Calculated properties

formula, space group, system, functional, minimum N-Mo distance [angstrom]
cubic molybdenum (Mo), Im-3m, "Si-N pair (Si on Mo's site and interstitial N), 108-site supercell, 3.53 Å apart, sharing 2 host neighbours, N beside 6 Mo", DFT-r2SCAN, 1.94